OSc3Zr (Cm, #8)
functional: MACE-MPA-0 (machine-learned potential)
formation energy: -1.23 eV per atom

CrN6Ti5 (010) (C2/m, #12), film thickness 4.4 Å
functional: DFT (PBEsol)
remark: not the ground state
work function: 3.48 eV

MgY2S3, (100) film, about 8 Å thick ({110} on the underlying cubic axes), with Sc for the outermost Y
functional: DFT (r2SCAN)
work function: 2.97 eV

Se4Sn3 (R-3m, #166), neutral vacant tin site (site 1 of 2), in the selenium-rich limit, using a cell of 28 atoms
functional: rVV10
formation energy: 0.26 eV

ordered Ta0.5Nb0.5Mo (100) (Cmm2, #35), film thickness 9.5 Å
functional: DFT (r2SCAN)
mean distance to the nearest neighbour: 2.587 Å
distance between the film's outermost nuclei: 7.971 Å
shortest distance between two atoms: 2.492 Å

Ga2In4LaPd (P4/mmm, #123), neutral hydrogen interstitial defect, relative to the pure elements, supercell of 32 atoms
functional: hybrid DFT (HSE06)
remark: doubtful: it includes the strain energy of another functional's geometry
formation energy: 0.76 eV

Ba2BiTaO6 (R-3), W substituting for Ta, 1 in 4
functional: DFT (r2SCAN)
net spin moment of the cell: 0.999 μB
largest spin moment on one atom: 0.697 μB

Au5CuSn6 (10-10) (P-31m, #162), film thickness 12.9 Å
functional: hybrid DFT (HSE06)
calculated band gap: 0.00 eV

La2Sc2BiSb (I4mm)
functional: SevenNet-0 (machine-learned potential)
lowest optical phonon at the zone centre (negative if imaginary): 44.01 cm⁻¹

Au3La2Pd2 (001) (C2/m, #12), film thickness 13.4 Å
functional: DFT (PBEsol)
surface energy: 1.29 J/m²

WSO2 (Cmmm)
functional: DFT (PBEsol)
formation energy: -1.24 eV per atom

In7Te (Fm-3m)
functional: DFT (r2SCAN)
lattice constant a: 9.617 Å

CuNb6Ni (100) (I4/mmm, #139), film thickness 6.9 Å
functional: DFT (r2SCAN)
density of states within about 0.2 eV of the Fermi level: 1.099 states/eV per atom

C8Mo5Nb2Ta (Pm, #6)
functional: hybrid DFT (HSE06)
remark: doubtful: it includes the strain energy of another functional's geometry
energy of mixing from Ta3NbC4 and NbMo3C4 in the Fmm2 structure: 1.842 meV/atom

YSc2N3 (P4/nmm), (001) surface, 13.8 Å film
functional: PET-OMAD-S (machine-learned potential)
surface energy: 0.89 J/m²

MgZnS2 (Pmc21), Cd substituting for Zn, 1 in 8
functional: Hartree-Fock
calculated widest gap near the Fermi level: 10.41 eV
calculated gap between filled and empty levels: 10.41 eV

Al5Ni2Ti (I4/mmm, #139)
functional: DFT (r2SCAN)
volume: 13.7 Å³ per atom

AuCo2Sc5 (Fmmm, #69), gold-site copper, site fraction 1/4
functional: r²SCAN+rVV10
density of states within about 0.4 eV of the Fermi level: 0.950 states/eV per atom

GaO5ScSr2 (Cm, #8), gallium-site lead, site fraction 1/4
functional: mBEEF
net spin moment of the cell: 1 μB
largest spin moment on one atom: 0.191 μB

AlNi3TlY (Imma, #74)
functional: PET-OMat-S (machine-learned potential)
transverse speed of sound in a polycrystal: 2.509 km/s
elastic Debye temperature: 328.0 K

Ga2SbZr5 (Fmmm, #69), neutral vacant gallium site, relative to the pure elements, supercell of 32 atoms
functional: MACE-MPA-0 (machine-learned potential)
formation energy: 2.74 eV

Co4Ru3Ni (P-4m2)
functional: SOGGA
net magnetic moment: 0.49 μB per atom

BaNiP2V (100) (I-4m2, #119), film thickness 5.8 Å
functional: DFT (PBEsol)
density of states within about 0.2 eV of the Fermi level: 0.609 states/eV per atom
spin polarisation near the Fermi level: 27.60 %
largest spin moment on one atom: 1.529 μB

Al5Co2RhRu2 (P1, #1), cobalt-site nickel (14-fold site), site fraction 1/6
functional: r²SCAN+rVV10
substitution energy: -0.48 eV

Ir4Mn (110) (I4/m, #87), film thickness 12.7 Å
functional: DFT (PBEsol)
remark: not the ground state
net magnetic moment: 0.50 μB per atom

MoS6Te2W2Zr (Imm2, #44)
functional: rVV10
volume: 21.6 Å³ per atom

TaW4 (I4/m), (100) surface, 7.1 Å film
functional: DFT (LDA)
density of states within about 0.2 eV of the Fermi level: 0.829 states/eV per atom

CoTeO3 (Pnma), (001) surface, 10.5 Å film
functional: HISS
remark: not the ground state
calculated band gap: 4.81 eV

fluorite neptunium dioxide (110), film thickness 7.5 Å
functional: DFT (PBEsol)
surface energy: 1.29 J/m²

fergusonite yttrium niobate (C2/c, #15), niobium-site silicon, site fraction 1/4
functional: DFT (r2SCAN)
lattice constant a: 7.129 Å
lattice constant b: 11.02 Å
lattice constant c: 5.047 Å
mean distance from the doped site to its 4 nearest neighbours: 1.659 Å
change in volume per atom: -1.525 %

CdSTe2Zn2 (Imm2, #44)
functional: AM05
calculated widest gap near the Fermi level: 0.691 eV
calculated gap between filled and empty levels: 0.691 eV

Cu2GePdSe4 (I-42m, #121), selenium-site arsenic, site fraction 1/16
functional: hybrid DFT (HSE06)
remark: doubtful: the cells may differ in a second way, such as a distortion that only some of them made, so their differences needn't come from the stated change
substitution energy: 0.55 eV